| Crystal | Symmetry | Case | Theory | Remark | Result | lab value |
|---|---|---|---|---|---|---|
| CdZn<sub>3</sub> | Pmm2 | - | RPBE | - | theoretical band-gap energy 0.00 eV | - |
| TlRbH<sub>2</sub> | P4/mmm | cell parameters taken from CsRbH<sub>2</sub> | GGA-PBEsol | - | theoretical band-gap energy 0.61 eV | - |
| 4H-ZnS | P63mc | -1.5% biaxial strain in the (0001) plane | r²SCAN | - | a 3.751 Å; length of lattice vector c 12.57 Å; D<sub>calc</sub> 4.225 g/cm^3; average distance from each atom to its closest neighbor 2.315 Å; distance from zinc to the closest atom in its first coordination shell 2.314 Å; maximum distance from Zn to its first-shell neighbors 2.328 Å | unstrained ZnS (4H, P63mc): a = 3.814, c = 12.46 Å; unstrained ZnS (wurtzite, P63mc): density = 4 g/cm³ |
| Nd<sub>2</sub>CuO<sub>4</sub> | Fmmm | - | r²SCAN | - | theoretical band-gap energy 0.45 eV | - |
| NbSiC<sub>2</sub> | P3m1 | biaxial ε<sub>∥</sub> = -2%, (0001) plane | GGA-PBE | - | theoretical band-gap energy 0.00 eV | - |
| TiVC<sub>2</sub> | R-3m | shear strain of +1.12% between the [1-100] and [0001] directions | PET-OMAD-S (machine-learned potential) | - | energy relative to the unstrained structure 0.695 meV/atom; τ 2.171 GPa | - |
| InGaAlP<sub>3</sub> | Imm2 | - | GGA-PBEsol | - | v<sub>L</sub> (polycrystal) 5.921 km s⁻¹; transverse wave speed c<sub>T</sub> in a polycrystalline solid 3.306 km s⁻¹; θ<sub>D</sub> from the mean sound velocity 391.9 K | - |
| Mn<sub>3</sub>Co<sub>3</sub>Pt<sub>2</sub> | P4mm | -2.4% axial strain in the [110] direction | PET-OMat-S (machine-learned potential) | not the ground state | cell volume per atom 13.0 Å3/atom | - |
| TiMoS<sub>4</sub> | P-6m2 | - | r2SCAN+D3(BJ) | - | formation enthalpy -1.23 eV/atom | - |
| LaScO<sub>3</sub> | P3m1 | P = 3 GPa | GGA-PBEsol | - | low-frequency dielectric constant 22.1 | LaScO3 (Pnma) at ambient pressure: static permittivity = 30 (298 K) |
| Li2VBiO6 | R3 | - | GW (G₀W₀@PBE) | - | theoretical lowest direct band-gap energy E<sub>dir</sub> 2.331 eV | - |
| Ga<sub>2</sub>InP<sub>3</sub> | P3m1 | biaxial ε<sub>∥</sub> = -1.5%, (0001) plane | optB88-vdW | - | effective mass of electrons 0.09 m_e | - |
| K<sub>2</sub>InBO<sub>4</sub> | F-43m | - | GGA-PBEsol | - | effective mass of electrons 0.39 m_e | - |
| PbHfO2S | P4/mmm | at 9 GPa | HSE | - | theoretical lowest direct band-gap energy E<sub>dir</sub> 1.774 eV | - |
| Mo<sub>4</sub>SSe<sub>7</sub> | Pm | -1.2% axial strain in the [100] direction | PBE+D3(BJ) | - | direction-averaged hole mass m<sub>h</sub> (harmonic mean) 0.946 m_e; energy relative to the unstrained structure 1.703 meV/atom; σ (uniaxial, tension positive) -2.219 GPa | - |
| cubic double perovskite MgSr2TeO6 | Fm-3m | - | LDA | - | effective mass of electrons 0.37 m_e | - |